Simulation summary

1. diamond-cubic germanium, gallium–hydrogen complex (Ga_Ge–Hᵢ), at the measured lattice, charge 0, atom: Ge with 1 Ga at 2.40 Å and 3 Ge at 2.44 Å, 2.4 Å from the defect: r²SCAN ΔSCF (remark: such values missed their lab check; one k-point can split like atoms by about 0.3 eV) Ge 2p core-level binding energy shift from the defect-free crystal -0.25 eV, initial-state Ge 2p binding-energy shift with respect to the pristine crystal -0.24 eV, screening contribution to the Ge 2p binding-energy shift with respect to the pristine crystal -0.01 eV